Calculated properties

Q: What does r2SCAN give for the cubic Gd3ZnO (100) surface (Pm-3m) (terminated by GdZn over Gd2O)?
A: The workfunction is 2.5 eV.

Q: What does PBE0 give for the fluorine-carbon pair (FO–CO) in cubic In2O3 (remark: C_O–F_O(+7) may not be converged; the host may rearrange around C_O–F_O(+5); C_O–F_O(+5) may not be converged)?
A: The (5+/7+) CTL above the VBM is 1.38 eV.

Task: estimate the r2SCAN result for a random alloy of BaMo0.75W0.25O4 (I41/a).
Answer: average nearest-neighbor distance d(Mo–O) 1.77 angstrom and average nearest-neighbor distance d(W–O) 1.78 angstrom

Task: estimate the r²SCAN with HSE06 band edges result for aluminum substituting for zirconium (AlZr) in triclinic Hf7ZrO16 (P1) (remark: further charges may be stable).
Answer: zero-phonon line for electron capture in charge state 0 4.90 eV, structural relaxation energy after a defect of charge 0 captures an electron 1.38 eV, average vibrational quantum for electron capture by a centre of charge 0 54 meV, Huang–Rhys factor (lower bound) for electron capture in the 0 charge state 25.7, classical activation energy for non-radiative electron capture by a centre of charge 0 2.26 eV and luminescence peak if a centre of charge 0 captures an electron radiatively 3.53 eV

Task: estimate the r²SCAN+rVV10 result for the chalcopyrite MgSnSb2 (110) surface (terminated by MgSnSb2 over MgSnSb2, from the bulk band edges).
Answer: electron affinity χ 4.2 eV

Q: What does r²SCAN+rVV10 with HSE06 band edges give for nitrogen substituting for sulfur (NS) in monoclinic AgCdInS3 (Cm) (site 2a at 0.17 0 0.91, in the growth that favours it most) (remark: further charges may be stable)?
A: The charge-state -1 formation energy (E_F at the VB maximum) is 4.04 eV.

Task: estimate the r2SCAN result for the monoclinic Sc2Se3 (131) surface (C2/m) (terminated by Sc2Se3 over Sc2Se3).
Answer: Δz of surface Sc (positive away from the slab center) -0.17 angstrom

Q: What does r2SCAN give for the (001) surface of SmPdSn (Pnma) (ending in PdSn over Sm)?
A: The surface formation energy is 1.4 J m⁻².

Q: What does r²SCAN+rVV10 give for monoclinic Ta2VSe2S4 (Cm)?
A: The work function difference ΔΦ between the two faces of the monolayer is 0.18 eV, the layer thickness between outermost atomic planes is 3.23 angstrom, the single-layer strain on separation from the parent crystal is 0.0 %, the bulk interlayer spacing is 6.28 angstrom and the minimum interlayer atom–atom distance is 3.61 angstrom.

Q: What does r2SCAN give for the rhombohedral Cu2Cr3TaS8 (10-11) surface (R-3m) (terminated by a half layer of Cr over Cu)?
A: The workfunction is 4.7 eV.

Task: estimate the r²SCAN with HSE06 band edges result for nitrogen substituting for tellurium (NTe) in orthorhombic Cu2CdSiTe2S2 (Fmm2) (in the growth that favours it most).
Answer: ΔH_f (E_F = E_VBM + E_g/2) 2.49 eV

Q: What does DD-RSH-CAM give for a vacant sulfur site (VS) in rhombohedral Zn4Se3S (R3m)?
A: The (0/2+) CTL above the VBM is 1.72 eV, the (0/2+) CTL below the CBM is 1.37 eV, the (2-/0) CTL above the VBM is 2.85 eV and the (2-/0) CTL below the CBM is 0.24 eV.